With DFT-LDA, we obtain for monoclinic GaCdAgSe3 in No. 8 a volume of 25.1 Å³ per atom. With MS-PBEl, we obtain for cubic V3Se in No. 223 a volume of 13.0 Å³ per atom.